transition-state theory on r²SCAN+rVV10 (no better than guessing on published processes) run on bare Ru(0001) versus amorphous Si3N4 with surface densities of 4.3 nm⁻² NH2 and 4.3 nm⁻² NH, initial uptake of bis(ethylcyclopentadienyl)ruthenium after the inhibitor diethyl disulfide (100 Pa; a full layer wherever it stays), precursor at 10 Pa (remark: this method missed its lab check on sticking probabilities; first steps on ideal surfaces, not a film's selectivity; one patch of a glass that a learned potential made; the slab has a lower form; this approach missed its lab check on selectivity; uptake on Ru(0001) is rough; uptake on Si3N4 is rough) finished: log10 of the uptake rate on Ru(0001) over that on Si3N4 (150 °C) = 17.1, log10 of the uptake rate on Ru(0001) over that on Si3N4 (250 °C) = 13.8, log10 of the uptake rate on Ru(0001) over that on Si3N4 (350 °C) = 11.6